Calculated properties

[r2SCAN] NiCuAl2 [P4/mmm]: enthalpy of formation = -0.46 eV atom⁻¹
[LDA] lithium hexafluorobismuthate [P312]: enthalpy of formation = -2.36 eV atom⁻¹
[LAK] LiAgIn2SeS3 [P1] (remark: doubtful: it includes the strain energy of another functional's geometry): enthalpy of formation = -0.94 eV atom⁻¹
[r2SCAN+D3(BJ)-ATM] ZrNbSn [I4/mmm]: enthalpy of formation = -0.49 eV atom⁻¹
[RPA@r2SCAN] Ti2CO [R3m]: enthalpy of formation = -1.82 eV atom⁻¹
[PBEsol] RuPt4 [I4/m]: enthalpy of formation = 0.00 eV atom⁻¹
[PBEsol] LaAlS2 [P21/m]: enthalpy of formation = -1.53 eV atom⁻¹
[r2SCAN+rVV10] CaCdZn3Se5 [Imm2]: enthalpy of formation = -0.99 eV atom⁻¹